DFT results

Calculations on Cu4O(AsO4)2 (P-1) with r2SCAN+U yield a formation energy of -1.12 eV per atom. Calculations on CsMgPuTe3 (Cmcm) with r2SCAN+rVV10 yield a formation energy of -1.34 eV per atom. Calculations on C13H9ClFNO (Cc) with r2SCAN+rVV10 yield a formation energy of -0.18 eV per atom. With r2SCAN meta-GGA, we obtain for Hf6CuP2 (P-62m) a formation energy of -0.73 eV per atom. With r2SCAN meta-GGA, we obtain for Y6Co2Sn (Immm) a formation energy of -0.28 eV per atom. With r2SCAN meta-GGA, we obtain for Y2Cu3Ga5 (Ibam) a formation energy of -0.54 eV per atom. With r2SCAN meta-GGA, we obtain for Sr2SnGe2 (Cmmm) a formation energy of -0.63 eV per atom. With r2SCAN meta-GGA, we obtain for CrPt9Sb2 (P4/mmm) a formation energy of -0.21 eV per atom. With r2SCAN+rVV10, we obtain for TlPdTe (C2/m) a formation energy of -0.33 eV per atom. With r2SCAN+rVV10, we obtain for C6H6O3 (P-1) a formation energy of -0.38 eV per atom. Calculations on Pu3AsO3 (R-3) with r2SCAN meta-GGA yield a formation energy of -2.79 eV per atom. Calculations on NaCaInBr6 (P-31c) with r2SCAN+rVV10 yield a formation energy of -1.60 eV per atom. Calculations on Tl2AcNpSe4 (P2/m) with r2SCAN+rVV10 yield a formation energy of -1.49 eV per atom. With r2SCAN meta-GGA, we obtain for CaZr(PO4)2 (C2/m) a formation energy of -3.03 eV per atom. With r2SCAN+rVV10, we obtain for Rb3Tl3PuBr8 (R-3m) a formation energy of -1.50 eV per atom. With r2SCAN+rVV10, we obtain for K5AgBr6 (C2/m) a formation energy of -1.70 eV per atom. Calculations on K4AtO6 (R-3c) with r2SCAN meta-GGA yield a formation energy of -1.09 eV per atom. Calculations on Sm3Co4Sn13 (Pm-3n) with r2SCAN meta-GGA yield a formation energy of -0.28 eV per atom. Calculations on Al2Hf5N3 (R-3m) with r2SCAN meta-GGA yield a formation energy of -1.31 eV per atom. Calculations on HfNi3P2 (C2/m) with r2SCAN meta-GGA yield a formation energy of -0.85 eV per atom. Calculations on GaBi (P4/nmm) with r2SCAN+rVV10 yield a formation energy of 0.07 eV per atom. With r2SCAN+rVV10, we obtain for Cs2ZrSb2 (Ibam) a formation energy of -0.68 eV per atom. With r2SCAN meta-GGA, we obtain for Li2La3In4 (C2/m) a formation energy of -0.57 eV per atom. With r2SCAN meta-GGA, we obtain for MoPd8Pt2 (P-1) a formation energy of -0.09 eV per atom. Calculations on YMn2Se4 (Cmcm) with r2SCAN meta-GGA yield a formation energy of -1.30 eV per atom. With r2SCAN meta-GGA, we obtain for Ti4TaMn (C2/m) a formation energy of -0.01 eV per atom. Calculations on Mo2Fe5SiB2 (P4/mbm) with r2SCAN meta-GGA yield a formation energy of -0.16 eV per atom. Calculations on Ta6MnFe (I4/mmm) with r2SCAN meta-GGA yield a formation energy of -0.01 eV per atom. With r2SCAN+U, we obtain for Rb2CrO3 (C2/c) a formation energy of -1.99 eV per atom. With r2SCAN+U, we obtain for K6Co2O7 (P2_1/c) a formation energy of -1.46 eV per atom. Calculations on SrCa2N (R-3m) with r2SCAN+rVV10 yield a formation energy of -0.59 eV per atom. Calculations on CaPt6Ga12 (R-3m) with r2SCAN meta-GGA yield a formation energy of -0.61 eV per atom.